Within r²SCAN, MgVRh2 [Fm-3m] is found to have a plasma frequency ω_p of 2.39 eV, a Fermi velocity v_F (rms) of 2.19 ×10⁵ m/s and a ρ_0 × λ of 22.5 ×10⁻¹⁶ Ω m². BaAu3Ga2 [Cmcm] was studied in r²SCAN, where its plasma frequency ω_p equals 3.61 eV, its Fermi velocity v_F (rms) equals 4.82 ×10⁵ m/s, its ρ_0 × λ equals 20.8 ×10⁻¹⁶ Ω m², its lowest Drude plasma frequency equals 2.84 eV, its maximum plasma energy ħω_p equals 4.14 eV and its ρ × λ (best axis) equals 16.1 ×10⁻¹⁶ Ω m². tetragonal Th₃AlC₃ [P4/mmm, no. 123] was studied in r²SCAN, where its plasma frequency ω_p equals 3.06 eV, its Fermi velocity v_F (rms) equals 4.80 ×10⁵ m/s, its ρ_0 × λ equals 26.4 ×10⁻¹⁶ Ω m², its lowest Drude plasma frequency equals 2.78 eV, its maximum plasma energy ħω_p equals 3.20 eV and its ρ × λ (best axis) equals 24.2 ×10⁻¹⁶ Ω m². Within r²SCAN, V4Mn2Fe3 [P-3m1] is found to have a plasma frequency ω_p of 3.19 eV, a Fermi velocity v_F (rms) of 3.31 ×10⁵ m/s, a ρ_0 × λ of 17.6 ×10⁻¹⁶ Ω m², a lowest Drude plasma frequency of 2.65 eV, a maximum plasma energy ħω_p of 3.43 eV and a ρ × λ (best axis) of 16.0 ×10⁻¹⁶ Ω m².